formula	case	theory	remark	¹⁷O QCC (C_Q) [MHz]
low-density amorphous InGaZnO4 (5.24 g/cm³)	O atom (bonded to 1 In, 2 Ga and 1 Zn; 3.80 Å from the defect) at an O vacancy (charge +2; the missing O was bonded to 1 Ga and 2 Zn; nearest metals Zn at 1.9 Å, Zn at 2.0 Å, Ga at 2.2 Å, Zn at 3.3 Å and Ga at 3.5 Å)	HSE06 on r²SCAN geometries	such values missed their lab check; a learned potential made the glass	3.97